Computed values

* Sr3Gd4O9 (R3), neutral O vacancy (site 1 of 3), 32-atom cell: PBEsol total spin magnetic moment of the cell 56 μ_B, highest spin moment of any atom 6.836 μ_B
* As4Ga3In5P4 (Cm): HSE06 electron effective mass m* 0.07 mₑ